Computed values

According to r2SCAN+D3(BJ)-ATM, Sc₂GeSiO₇ [No. 8] (remark: doubtful) has a hole conductivity effective mass (directional harmonic mean) of 2.938 m_0.

According to r²SCAN, CdZnSe₂ [No. 115] has a hole conductivity effective mass (directional harmonic mean) of 0.255 m_0.

According to GGA-PBE, cadmium aluminum selenide (CdAl₂Se₄) [No. 227] has a hole conductivity effective mass (directional harmonic mean) of 0.562 m_0, a Hill-averaged shear modulus GH of 25.98 GPa, a Hill Young's modulus EH of 68.55 GPa, an elastic stiffness c11 of 79.87 GPa and an elastic stiffness c12 of 54.89 GPa.

According to rev-vdW-DF2, In₂B₃N₅ [No. 42] (P = 1 GPa) (remark: doubtful) has a hole conductivity effective mass (directional harmonic mean) of 1.066 m_0.

According to GGA-PBE, orthorhombic barium chloride has a hole conductivity effective mass (directional harmonic mean) of 1.360 m_0.

At the GGA-PBEsol level, NaCrSe₂ [No. 166] ([11̄00] axis strained uniaxially by +0.75%) (remark: doubtful) shows a hole conductivity effective mass (directional harmonic mean) of 2.696 m_0.

At the r2SCAN+rVV10 level, Pb₂BiNbO₆ [No. 25] (P = 4 GPa) (remark: doubtful) shows a hole conductivity effective mass (directional harmonic mean) of 1.391 m_0.

According to GGA-PBEsol, Y₂InGaO₆ [No. 187] ([11̄00] axis strained uniaxially by +1%) has a hole conductivity effective mass (directional harmonic mean) of 1.141 m_0, a strain energy Es of 0.577 meV atom⁻¹ and a uniaxial stress σ (positive in tension) of 1.508 GPa.

According to r²SCAN, MgPb₃O₄ [No. 107] (remark: doubtful) has a hole conductivity effective mass (directional harmonic mean) of 3.040 m_0.

At the GGA-PBEsol level, Cd₃MgSe₃Te [No. 156] ([112̄0] axis strained uniaxially by +0.5%) shows a hole conductivity effective mass (directional harmonic mean) of 0.318 m_0, a strain energy Es of 0.076 meV atom⁻¹ and a uniaxial stress σ (positive in tension) of 0.196 GPa.

According to GGA-PBE, Mg2CdZnS4 [Pm] (+2.25% biaxial strain in the (010) plane) has a hole conductivity effective mass (directional harmonic mean) of 0.464 m_0.

According to rev-vdW-DF2, Sn₂AsF [No. 31] (remark: doubtful) has a hole conductivity effective mass (directional harmonic mean) of 0.438 m_0.

At the GGA-PBEsol level, Hf₃ZrO₈ [No. 38] (fixed Hf₃TiO₈ cell) shows a hole conductivity effective mass (directional harmonic mean) of 1.130 m_0.

According to PBEsol+D3(BJ), Li₆MgF₈ [No. 225] (under biaxial strain of +2% in the (110) plane) (remark: doubtful) has a hole conductivity effective mass (directional harmonic mean) of 3.085 m_0.

According to PBEsol+D3, Ba₃AsPO₈ [No. 160] ([0001] axis strained uniaxially by +1.5%) has a hole conductivity effective mass (directional harmonic mean) of 2.518 m_0.

At the SCAN level, Zn3InScO6 [R3m] shows a hole conductivity effective mass (directional harmonic mean) of 1.257 m_0.

At the GGA-PBEsol level, GeSiO4 [I41md] shows a hole conductivity effective mass (directional harmonic mean) of 1.260 m_0.

At the GGA-PBEsol level, BeCdSSe [R3m] shows a hole conductivity effective mass (directional harmonic mean) of 0.381 m_0, a Hill-averaged shear modulus GH of 27.43 GPa, a Hill Young's modulus EH of 72.34 GPa, an elastic stiffness c11 of 98.82 GPa and an elastic stiffness c12 of 42.77 GPa.

According to LAK, Ruddlesden–Popper Sr₃Ti₂O₇ [No. 139] has a hole conductivity effective mass (directional harmonic mean) of 1.451 m_0.

According to LDA, MgGeO₂ [No. 129] has a hole conductivity effective mass (directional harmonic mean) of 1.105 m_0.

At the GGA-PBE level, Sn2GeSiO8 [Imm2] (-3.6% biaxial strain in the (001) plane, other dimensions held) shows a hole conductivity effective mass (directional harmonic mean) of 1.316 m_0 and an average of the two in-plane principal stresses (tension taken as positive) of -16.82 GPa.

According to GGA-PBEsol, LaNbO4 [P-4m2] (remark: doubtful) has a hole conductivity effective mass (directional harmonic mean) of 7.862 m_0.

At the GGA-PBE level, Sr₂HfPbO₆ [No. 38] (remark: doubtful) shows a hole conductivity effective mass (directional harmonic mean) of 1.615 m_0.

According to rVV10, WMo3Se4Te4 [Imm2] (+1.5% biaxial strain in the (010) plane) has a hole conductivity effective mass (directional harmonic mean) of 1.200 m_0, a strain energy Es of 5.203 meV atom⁻¹ and an average of the two in-plane principal stresses (tension taken as positive) of 2.269 GPa.